Calculated properties

Ti₆HfAl (space group P6̄m2, hexagonal) / PET-OMat-S (machine-learned potential) (remark: without LO-TO splitting) / highest phonon wavenumber at q = 0 (without LO–TO splitting) 251 cm-1
ScInZr₂B₄ (space group Cmmm, orthorhombic) / MACE-MPA-0 (machine-learned potential) (remark: without LO-TO splitting) / highest phonon wavenumber at q = 0 (without LO–TO splitting) 439 cm-1